DFT results

Compound  Space group  Case  Method  Elastic Debye temperature θ$_{D}$ [K]
NiPdCoMn  Pmmm, No. 47  -  SevenNet-l3i5 (machine-learned potential)  379.8
Cd2ZnSe2Te  Imm2  -  Stillinger-Weber (force field)  240.4
GaInPAs  Pmm2, No. 25  3/3 superlattice  GFN1-xTB (tight binding)  260.8
InAlScYN$_{4}$  Cm, No. 8  1/1 superlattice  MACE-MPA-0 (machine-learned potential)  536.7
SnAlZnNa$_{6}$  Cm, No. 8  1/1 superlattice  SevenNet-l3i5 (machine-learned potential)  153.2
ordered Sn$_{0.75}$Si$_{0.125}$Ge$_{0.125}$  P$\bar{4}$m2, No. 115  1/1 superlattice  PBEsol  229.6
Cd$_{2}$ZnMgTe$_{4}$  Pmm2, No. 25  1/1 superlattice  PBEsol  178.1
Bi$_{2}$Nb$_{3}$TaP$_{2}$  Pmm2, No. 25  -  PET-OMAD-S (machine-learned potential)  309.5